DFT results

| crystal | symmetry | method | enthalpy of mixing ΔH_mix from the P4/nmm end members Pb2OPo and Ca2OPo [meV atom⁻¹] |
|---|---|---|---|
| CaPb3O2Po2 | Imma, no. 74 | HSE06 | 75.86 |